Computed values

DFT-PBEsol run on Al3Sc (space group Pm-3m), randomly placed Mg atoms on Al sites, 5.8 per 100 lattice sites, or 8% of the Al sites finished: typical nearest-neighbor distance d(Mg–Mg) = 3.32 Å, typical distance d(Mg–Sc) to the closest Sc atom = 2.94 Å, typical distance d(Mg–Al) to the closest Al atom = 2.89 Å, typical nearest-neighbor distance d(Sc–Sc) = 4.04 Å, typical distance d(Sc–Al) to the closest Al atom = 2.86 Å, typical nearest-neighbor distance d(Al–Al) = 2.87 Å